crystal & space group & system & theory & remark & formation energy [eV] \\
\hline
WMoSTe3 & Pm & neutral Mo vacancy (8-fold site), 24-atom cell, from the pure elements & PET-MAD-S 1.6 (machine-learned potential) & doubtful: it includes the strain energy of another functional's geometry & 2.17 \\
HfMnF6 & Fm-3m & neutral point defect Hf_i, 32-atom cell, from the pure elements & r2SCAN+rVV10 & - & 7.06 \\
PtSn4S10 & P-3m1 & neutral point defect V_Sn (site 2 of 2), 45-atom cell, from the pure elements & optB88-vdW & doubtful: it includes the strain energy of another functional's geometry & 2.62 \\
PdIrCa6Sr2 & Fm-3m & neutral point defect N_i, 40-atom cell, from the pure elements & r2SCAN & - & -1.89 \\
Sn3Hf5 & P63/mcm & neutral point defect B_i, 32-atom cell, Hf-rich & LDA & doubtful: it includes the strain energy of another functional's geometry & -2.31 \\
Zn2Hg3SeTe4 & Imm2 & neutral point defect V_Zn (next to 4 Te), 30-atom cell, from the pure elements & TM & doubtful: it includes the strain energy of another functional's geometry & 1.88 \\
InZn4Pt3La2 & P-4m2 & neutral point defect Zn_Pt (8-fold site), 30-atom cell, from the pure elements & r2SCAN+D3(BJ)-ATM & doubtful: it includes the strain energy of another functional's geometry & 1.00 \\
PbTl2NiO6 & C2 & neutral point defect V_O (site 2 of 3), 30-atom cell, from the pure elements & HSE06 & doubtful: it includes the strain energy of another functional's geometry & 0.91 \\
Ga5InMg6 & C2/m & neutral point defect Ga_i, 24-atom cell, from the pure elements & r2SCAN+D3(BJ)-ATM & - & 1.08 \\
K3ReC4N4O2 & P-1 & neutral C vacancy (site 2 of 2), 28-atom cell, from the pure elements & AM05 & doubtful: it includes the strain energy of another functional's geometry & 1.45 \\
InRh4Hf3 & R-3m & neutral point defect O_i, 32-atom cell, from the pure elements & PBEsol & - & -3.15 \\
Al5Cu4Ru & Cm & neutral point defect H_i, 30-atom cell, from the pure elements & OFR2 & doubtful: it includes the strain energy of another functional's geometry & 0.06 \\
MgCdS2 & P3m1 & neutral Mg vacancy (site 1 of 3), 48-atom cell, from the pure elements & r2SCAN & - & 6.34 \\
Ga2In2N3As & Cm & neutral point defect V_In (next to 2 N), 32-atom cell, from the pure elements & PBEsol & - & 0.44 \\
Al2Ga3N2P3 & I-4m2 & neutral point defect N_P (next to 4 Ga), 50-atom cell, from the pure elements & r2SCAN & - & -0.07 \\
Pt3TeS2Se3 & P3m1 & neutral Se vacancy (site 1 of 3), 36-atom cell, from the pure elements & r2SCAN & doubtful: it includes the strain energy of another functional's geometry & 1.25 \\
Ga2TeSe & P-6m2 & neutral point defect V_Ga (next to 1 Ga and 3 Se), 32-atom cell, from the pure elements & PET-OMat-S+D3(BJ) (machine-learned potential) & - & 2.47 \\
La2Mg3Ba & P4/mmm & neutral point defect V_La, 24-atom cell, from the pure elements & r2SCAN & - & 1.70 \\
Cu5Pt & Cm & neutral point defect Cu_Pt, 36-atom cell, Cu-rich & optB88-vdW & doubtful: it includes the strain energy of another functional's geometry & -0.13 \\
Fe11Ge5 & Pm-3m & neutral point defect V_Ge (site 1 of 3), 32-atom cell, Ge-rich & r2SCAN+rVV10 & doubtful: it includes the strain energy of another functional's geometry & -0.47 \\
In2Ga4PAs5 & Cm & neutral Ga vacancy (site 3 of 4), 36-atom cell, from the pure elements & r2SCAN & - & 3.96 \\
Y2O2BrI & P4mm & neutral point defect I_Br, 48-atom cell, from the pure elements & vdW-DF2 & doubtful: it includes the strain energy of another functional's geometry & 0.80 \\
NiAu3 & P4/mmm & neutral Au vacancy (12-fold site), 32-atom cell, Au-rich & PBEsol & - & 0.80 \\
TiZr3Hf3N8 & R-3m & neutral point defect Zr_Hf, 30-atom cell, from the pure elements & MACE-MPA-0 (machine-learned potential) & - & 0.33 \\